Simulation summary

[rev-vdW-DF2] MoO(CH3)(ads) on Mo(110) (remark: this method missed its lab check): reaction energy to form it from solid molybdenum and gaseous CH4, H2O and H2 = -0.52 eV
[HSEsol] InGaZnO4 (P2/m), complex of lithium substituting for zinc and tin substituting for indium (Li(Zn)–Sn(In)), ordered-cation model, ground-state structure for each q (remark: the pair may not be bound; not checked against measurements): transition level ε(+2/+1) measured from the VBM = 0.01 eV, dε(+2/+1)/dP, referenced to the VBM = -26 meV/GPa, linear pressure coefficient of E_CBM − ε(+2/+1) = 49 meV/GPa